Computed values

* P42/mnm FeGa3(001) on Fd-3m Si(100): r2SCAN+rVV10 with HSE06 band edges valence offset (film less substrate) -0.174 eV, conduction offset (film less substrate) -0.369 eV
* Ta3N5 (110) covered by MoSe2 (0001): r2SCAN+rVV10 work of separation 0.541 J/m², shortest distance across 2.88 Å, interface dipole -0.469 eV
* P4/nmm BaZrN2(001) on F-43m InAs(110): r2SCAN+rVV10 work of separation 0.752 J/m², shortest distance across 2.18 Å, interface dipole -2.62 eV
* BaZnO2 (10-10) covered by ZrTe (11-20): r2SCAN+rVV10 shortest distance across 1.95 Å, interface dipole 0.492 eV
* CuInS2 (101) covered by Li2ZrF6 (10-10): r2SCAN+rVV10 work of separation 0.224 J/m², shortest distance across 2.47 Å, interface dipole -0.282 eV
* Si1−xGex (x = 0.28125)–Si1−xSnx (x = 0.03125) heterointerface, coherently strained to (001)-oriented Si0.75Ge0.25: HSE06 + SOC electron barrier from the first layer into the second -0.160 eV, hole barrier from the first layer into the second 0.126 eV, calculated first layer's gap 1.02 eV, calculated second layer's gap 0.982 eV
* triclinic HfZrO4 (001) [baddeleyite (001)]/cubic ZnS (100) heterojunction: r2SCAN+rVV10 with HSE06 band edges valence offset (film less substrate) -2.21 eV, conduction offset (film less substrate) -0.246 eV
* In4Se3 (010)/Ge (100) heterojunction: r2SCAN+rVV10 with HSE06 band edges valence offset (film less substrate) -0.206 eV, conduction offset (film less substrate) -0.253 eV
* MnIr (110) covered by Ir3Si4 (100): r2SCAN+rVV10 work of separation 4.21 J/m², shortest distance across 2.26 Å, contact potential -0.293 eV
* HfN (100) covered by Ta4N5 (001): r2SCAN+rVV10 work of separation 3.97 J/m², shortest distance across 2.13 Å, contact potential 0.758 eV
* monoclinic BiVO4 (010)/AgTcO4 (001) heterojunction: r2SCAN+rVV10 with HSE06 band edges valence offset (film less substrate) 0.124 eV, conduction offset (film less substrate) 0.747 eV
* cubic LaAlO3 (110) covered by GaP (110), coincidence cell 2: r2SCAN+rVV10 work of separation 0.692 J/m², shortest distance across 1.70 Å, interface dipole 1.49 eV
* Au (100) covered by Zr2InN (0001), coincidence cell 4: r2SCAN+rVV10 work of separation 4.44 J/m², shortest distance across 2.73 Å, contact potential -0.539 eV
* CdZn4S5 (cadmium zinc sulfide) (No. 82), (210) surface plane: r²SCAN ionization energy 6.3 eV
* Pr3NiTe (Cmcm): r²SCAN energy of formation -0.6 eV/atom
* Ga3O3(PO4) (No. 160): HSE06 with spin-orbit coupling where it matters, at 300 K density-of-states mass of the electrons in HSE06 0.36 mₑ
* TiO2 (100) (P42/mnm)/SrZrN2 (10-14) heterojunction: r2SCAN+rVV10 with HSE06 band edges valence offset (film less substrate) -2.76 eV, conduction offset (film less substrate) -0.533 eV
* P4/mmm CoPt(001) on I-42m Cu2CdSiTe4(001): r2SCAN+rVV10 (remark: this method failed a lab check: work of separation) work of separation 1.84 J/m²
* ZnF2 (100)/InBO3 (10-14) heterojunction: r2SCAN+rVV10 with HSE06 band edges valence offset (film less substrate) -1.79 eV, conduction offset (film less substrate) -0.400 eV
* I4/mmm Na4OI2(001) on Pnma GeS(100): r2SCAN+rVV10 work of separation 0.260 J/m², shortest distance across 3.55 Å, interface dipole -0.255 eV
* Fd-3m Si(100) on C2221 BaNb2O6(021): r2SCAN+rVV10 with HSE06 band edges valence offset (film less substrate) 3.12 eV, conduction offset (film less substrate) -0.102 eV
* cubic La2O3 (110)/Na2O (110) heterojunction: r2SCAN+rVV10 with HSE06 band edges valence offset (film less substrate) -0.0859 eV, conduction offset (film less substrate) 1.23 eV
* Rb2S (111) covered by TiGa3 (101), coincidence cell 2: r2SCAN+rVV10 (remark: this method failed a lab check: work of separation) work of separation 0.576 J/m²
* Cu2HgSiTe4 (001) covered by orthorhombic perovskite BaTiO3 (100): r2SCAN+rVV10 shortest distance across 1.92 Å